Calculated properties

r²SCAN ΔSCF gives As on Si's site next to interstitial N in 4H-SiC [P63mc] (4H polytype, charge 0, on the Si site with 4 C at 1.89 to 1.90 Å, atom: C with 1 N at 1.42 Å, 2 Si at 1.85 to 1.86 Å and 1 As at 1.88 Å, 1.4 Å from the defect) (remark: such values missed their lab check) a C 1s core-level shift relative to the same site in the perfect crystal of 0.83 eV, a C 1s core-level shift with respect to the site-averaged pristine bulk value of 0.86 eV, an initial-state C 1s binding-energy shift with respect to the corresponding site in the pristine crystal of 0.83 eV and a screening contribution to the C 1s binding-energy shift with respect to the corresponding site in the pristine crystal of 0.00 eV.